Calculated properties

With r2SCAN+rVV10, we obtain for La4Ir2Ag [#166] a resistivity times mean free path along worst axis of 24.3 ×10⁻¹⁶ Ω m².

Calculations on Mg2CuZn [P4/mmm] with r2SCAN yield a resistivity times mean free path along worst axis of 9.81 ×10⁻¹⁶ Ω m².

With r2SCAN, we obtain for TaCoGa5 [P4/mmm] a resistivity times mean free path along worst axis of 29.8 ×10⁻¹⁶ Ω m².

Calculations on PdRhTiSe4 [#8] with r2SCAN yield a resistivity times mean free path along worst axis of 33.7 ×10⁻¹⁶ Ω m².